formula & symmetry & method & ΔH$_f$ [eV atom⁻¹] & experimental value \\
\hline
YbPtGe & Pnma, orthorhombic & r²SCAN+rVV10 & -1.12 & - \\
CsCdPO$_4$ & P31c, trigonal & r²SCAN+rVV10 & -2.22 & - \\
ZrGeTe & P4/nmm, tetragonal & r²SCAN+rVV10 & -0.92 & - \\
LaRhIn$_2$ & Cmcm, orthorhombic & r2SCAN & -0.77 & - \\
Pb$_3$Te$_4$ & R$\bar{3}$m, rhombohedral & r2SCAN & -0.29 & - \\
LaTiGe & I4/mmm & r²SCAN+rVV10 & -0.73 & - \\
Zn$_2$ScO$_2$N & P$\bar{3}$m1, trigonal & r2SCAN & -1.88 & - \\
Ni$_2$GaBi$_2$ & P$\bar{3}$m1, trigonal & r2SCAN & -0.17 & - \\
Ba$_2$BiScO$_6$ & Fm$\bar{3}$m, cubic & r²SCAN+rVV10 & -2.76 & - \\
B19 VPt & - & r²SCAN+rVV10 & -0.67 & - \\
AlAsO$_4$ & I4$_1$md, tetragonal & r2SCAN & -2.15 & AlAsO4 (P3121): formation enthalpy = -1431.1 kJ/mol (298.15 K) \\
LiBiO$_3$ & R3c, rhombohedral & r2SCAN & -1.33 & - \\
Ac$_4$Rh$_6$Pd$_7$ & Im$\bar{3}$m, cubic & r2SCAN & -0.47 & - \\
La$_2$SbO$_2$ & I4/mmm, tetragonal & r2SCAN & -2.95 & - \\
MgInAlO$_4$ & C2/m, monoclinic & r2SCAN & -2.69 & - \\
La$_3$ScSb$_2$ & P$\bar{4}$m2, tetragonal & r²SCAN+rVV10 & -0.99 & - \\
PbAs$_2$O$_6$ & P$\bar{3}$1m, trigonal & HSE06+D3 & -1.34 & - \\
KHf$_8$Os$_6$Au$_4$ & P4/mmm, tetragonal & r2SCAN & -0.59 & - \\
NbRe$_{47}$ & P$\bar{6}$2m, hexagonal & r2SCAN & 0.01 & - \\
Ca$_2$AlF$_7$ & C2/m, monoclinic & r²SCAN+rVV10 & -4.10 & - \\
NpHg$_2$Cd$_2$ & R$\bar{3}$m, rhombohedral & r2SCAN & -0.18 & - \\
chalcopyrite CaGeN$_2$ & - & r2SCAN & -0.80 & - \\
AcPt$_2$Pb & Pmma, orthorhombic & r²SCAN+rVV10 & -0.88 & - \\
ZrRhBi & F-43m & r²SCAN+rVV10 & -0.84 & - \\
CuAl$_3$P$_2$Se$_2$ & P$\bar{4}$m2, tetragonal & r²SCAN+rVV10 & -0.73 & - \\
La$_2$HfTe$_5$ & C2/m, monoclinic & r²SCAN+rVV10 & -1.49 & - \\
ScInO$_3$ & R$\bar{3}$, rhombohedral & r2SCAN & -2.82 & - \\
K4NaAlS4 & I222 & r2SCAN & -1.43 & - \\
NiIn$_2$ & I4/mmm, tetragonal & r2SCAN & -0.19 & - \\
tetragonal PbTiO$_3$ & - & r²SCAN+rVV10 & -2.60 & formation enthalpy = -1195 kJ/mol (298 K) \\
LiCaBi & Pnma, orthorhombic & r2SCAN & -0.97 & - \\
Ir3Zn & P63/mmc & r2SCAN & 0.07 & - \\